BaMgPdAl [R3m], (11-20) surface, 11.2 Å film / r2SCAN meta-GGA / surface energy 0.74 J/m²
intermetallic Nb$_{4}$NiPt [P2/m] / r2SCAN meta-GGA / ρ 10.70 g/cm³ / ⟨d$_{NN}$⟩ 2.716 Å / Pt–neighbour distance averaged over the 12 closest atoms 2.804 Å / Ni–neighbour distance averaged over the 12 closest atoms 2.803 Å
intermetallic Ru$_{2}$Al$_{3}$ [I4/mmm], (101) surface, 9.0 Å thin film / BLYP / calculated E$_{g}$ 0.00 eV
K$_{2}$MgGeSe$_{4}$, (100) thin film, thickness ≈ 12 Å, indices referred to the ordered cell / r2SCAN meta-GGA / electron affinity (EA) 3.61 eV
intermetallic Ir$_{2}$CoPt [P4mm], (110) surface, 7.6 Å thin film / vdW-DF-C09 / calculated E$_{g}$ 0.00 eV
In$_{2}$GeS [I-42d], (110) surface, 8.5 Å thin film / WC / valence band maximum below the vacuum level 4.73 eV
Ga2TeSe, neutral Te vacancy in a sheet, 32-atom cell / HSE06 hybrid DFT / calculated largest gap near E$_{F}$ 1.597 eV / calculated electronic gap between occupied and empty levels 1.597 eV
palladium tin arsenide (Pd$_{8}$SnAs$_{2}$) [P-1], substitutional gold impurity at the palladium site (13-fold site), substitution level 1/24 / PET-OMAD-S (machine-learned potential) / energy of substitution 0.44 eV
magnesium nitride (Mg$_{3}$N$_{2}$) [P6$_{3}$/mmc], (10-10) surface, 12.0 Å thin film / DFT (PBEsol) / surface energy 1.37 J/m²
strontium gallium nitride (Sr$_{6}$Ga$_{5}$N) [R-3c] / r²SCAN+D3(BJ) / electronic DOS in a window of about ±0.4 eV centered on the Fermi energy 0.403 states/eV per atom
scheelite HfGeO$_{4}$, substitutional bromine impurity at the oxygen site, substitution level 1/16 / HSE06 hybrid DFT / cell parameter a 4.988 Å / c-axis lattice parameter 10.77 Å / average distance from the dopant site to its nearest neighbor 2.443 Å / change in cell volume per atom 8.080 %
SrB$_{2}$C$_{2}$ [I4/mcm], (100) surface, 10.8 Å thin film / DFT (PBEsol) / calculated E$_{g}$ 1.16 eV